Computed values

formula & symmetry & case & theory & remark & result \\
\hline
CV$_2$ & P$\bar{3}$m1 & - & LDA & - & density of states within about 0.2 eV of the Fermi level 0.549 states/eV per atom; mean Fermi velocity 2.276 10⁵ m/s \\
rocksalt columbium carbide & Fm$\bar{3}$m & +1.6% equibiaxial strain in (111), other strain components zero & r2SCAN & - & density of states within about 0.2 eV of the Fermi level 0.365 states/eV per atom; mean Fermi velocity 8.185 10⁵ m/s; Drude plasma energy (mean over directions) 7.470 eV; Drude plasma energy (in the basal plane) 7.429 eV; Drude plasma energy (along c) 7.552 eV; resistivity times mean free path, ρλ (mean over directions) 7.310 10⁻¹⁶ Ω m² \\
ordered Hf$_{0.5}$Zr$_{1.5}$AlC & P3m1 & - & r2SCAN & - & density of states within about 0.2 eV of the Fermi level 0.305 states/eV per atom; shear modulus (Hill average) 102.9 GPa; Young's modulus (Hill average) 245.8 GPa; elastic constant C11 282.6 GPa; elastic constant C12 64.74 GPa; elastic constant C13 66.32 GPa \\
NiAs-type NiTe & P63/mmc & - & PW91 & - & density of states within about 0.2 eV of the Fermi level 0.608 states/eV per atom \\
HfMoN & P3m1 & - & r2SCAN & - & density of states within about 0.2 eV of the Fermi level 0.311 states/eV per atom; mean Fermi velocity 5.802 10⁵ m/s; shear modulus (Hill average) 127.4 GPa; Young's modulus (Hill average) 324.2 GPa; elastic constant C11 433.4 GPa; elastic constant C12 110.5 GPa \\
rocksalt tantalum(IV) carbide & - & - & WC & - & density of states within about 0.2 eV of the Fermi level 0.314 states/eV per atom; mean Fermi velocity 9.577 10⁵ m/s \\
PtSb & P63/mmc & on the lattice of NiSb & optB88-vdW & - & density of states within about 0.2 eV of the Fermi level 0.346 states/eV per atom; mean Fermi velocity 8.736 10⁵ m/s \\
VSe & P63/mmc & - & PBE & not the ground state & density of states within about 0.2 eV of the Fermi level 0.752 states/eV per atom; mean Fermi velocity 2.729 10⁵ m/s; spin polarisation near the Fermi level 51.72 %; largest spin moment on one atom 2.038 μB \\
Li$_2$AuSn & F$\bar{4}$3m & P = 16 GPa & PBEsol & - & density of states within about 0.2 eV of the Fermi level 0.215 states/eV per atom; mean Fermi velocity 11.57 10⁵ m/s; shear modulus (Hill average) 35.64 GPa; Young's modulus (Hill average) 98.49 GPa; elastic constant C11 155.8 GPa; elastic constant C12 130.6 GPa \\
W$_2$PdB$_2$ & Immm & - & PBEsol & - & density of states within about 0.2 eV of the Fermi level 0.313 states/eV per atom; shear modulus (Hill average) 141.8 GPa; Young's modulus (Hill average) 370.2 GPa; Drude plasma energy (mean over directions) 3.646 eV; resistivity times mean free path, ρλ (mean over directions) 16.71 10⁻¹⁶ Ω m²; Poisson's ratio (Hill average) 0.305 \\
tantalum(III) nitride (TaN) & P6$_3$/mmc & - & PBEsol & - & density of states within about 0.2 eV of the Fermi level 0.167 states/eV per atom; mean Fermi velocity 4.414 10⁵ m/s; Drude plasma energy (mean over directions) 3.032 eV; Drude plasma energy (in the basal plane) 2.701 eV; Drude plasma energy (along c) 3.604 eV; resistivity times mean free path, ρλ (mean over directions) 26.28 10⁻¹⁶ Ω m² \\
BaPb$_2$As$_2$ & P$\bar{3}$m1 & in the unit cell of BaCd$_2$As$_2$ & PBE & - & density of states within about 0.2 eV of the Fermi level 0.239 states/eV per atom \\